DFT results

With r2SCAN+rVV10, we obtain for an isolated Re atom on unsupported graphene with a divacancy whose rim has 4 C sites occupied by O (remark: this method missed its lab check; a lower state that displaces an atom of the sheet isn't counted) an adsorption energy at the most stable site relative to bulk Re, negative if more stable than the bulk of 5.21 eV and a relative energy of the deepest site (zero: adatom on pristine sheet) of -2.58 eV.
With r2SCAN+rVV10, we obtain for lone Re adatom on a suspended h-BN sheet, one layer thick, with a tetravacancy of one N and its three neighbours, its 6 edge atoms replaced by O (remark: this method missed its lab check) an adsorption energy at the most stable site relative to bulk Re, negative if more stable than the bulk of 7.64 eV, a transition-state energy for passing through the sheet, relative to bulk Re of 9.03 eV, a relative energy of the deepest site (zero: adatom on pristine sheet) of -0.10 eV and a relative energy of the pass-through transition state (zero: adatom on pristine sheet) of 1.29 eV.